crystal & system & theory & remark & stable charge state at the VBM of amorphous InGaZnO₄ [e] & stable defect charge for the Fermi level at the bottom of the conduction band of amorphous InGaZnO₄ [e] \\
\hline
Ga on Si's site near the interface of amorphous SiO2 on amorphous InGaZnO4 & 0.1 Å into the amorphous SiO2 from interface 1, at a site bonded to 4 O & HSE06 & one site in one model; shallow levels aren't counted & 1 & -1 \\